{"compound": "orthorhombic CdCs2Ge3Se8", "space_group": "P212121", "measured": "band gap 2.49 eV (orthorhombic)", "method": "AM05", "theoretical minimum direct band gap [eV]": 1.67}
{"compound": "trigonal Ag2RbS4Sb", "space_group": "P3221", "system": "based on the r²SCAN-rVV10 crystal structure", "method": "an optimally tuned hybrid with spin-orbit coupling", "theoretical minimum direct band gap [eV]": 2.32}